Simulation summary

Calculations on Au2Cu3 (I4/mmm) (at p = 3 GPa) with LAK yield a theoretical band gap of 0.0 eV.
With HSE06, we obtain for ordered LuW0.5Mo0.5 (P4mm) a theoretical band gap of 0.0 eV.
Calculations on ordered Mg0.25Cd0.75O (Pmmm) with MN12-L (remark: doubtful: the gap is so narrow that the bands may be crossed or inverted) yield a theoretical band gap of 0.1 eV.
Calculations on GeClBr (C2/m) with DD-RSH-CAM yield a theoretical band gap of 4.1 eV.
With r²SCAN-L, we obtain for VPdGa2 (P4/mmm) (on the lattice of VNiGa2) a theoretical band gap of 0.0 eV.
With r2SCAN, we obtain for dicobalt silicide (Co2Si) (Fm-3m) (biaxially strained by +1% in the (001) plane) a theoretical band gap of 0.0 eV. As measured, unstrained Co2Si (Pnma) has a band gap of 0 eV (metallic, no gap).
With r²SCAN+D3(BJ)-ATM, we obtain for CsTlO2 (R-3m) a theoretical band gap of 1.4 eV.
Calculations on Na2LaScSeS3 (Pm) (biaxially strained by -1% in the (010) plane) with HSE06 yield a theoretical band gap of 2.8 eV.
Calculations on Ta2O5 (C2/m) with HISS+SOC yield a theoretical band gap of 4.4 eV. When Ta2O5 (phase not stated) is measured, the band gap is 4.0 eV.
With HSE06, we obtain for CoAl5 (Pmmm) a theoretical band gap of 0.0 eV.
With PBE0, we obtain for B2NP (Pmn2_1) (at p = 12 GPa) a theoretical band gap of 1.8 eV.
Calculations on PbH4 (C2/c) (at p = 8 GPa) with HSE06 yield a theoretical band gap of 0.0 eV.
With optPBE-vdW, we obtain for Zr3S5Te (P3m1) (at p = 1.5 GPa) a theoretical band gap of 0.0 eV.
Calculations on SiO2 (P21/c) (+1.5% biaxial strain in the (100) plane) with DD-r²SCANH yield a theoretical band gap of 10.5 eV. Measurements on unstrained SiO2 (α-quartz, P3121) find a band gap of 8.9 eV.
Calculations on Cd3ZnS3Te (P3m1) with HSE06 yield a theoretical band gap of 0.6 eV.
Calculations on CaMnSn (P4/nmm) (using the CaRhSn cell parameters) with LDA yield a theoretical band gap of 0.0 eV.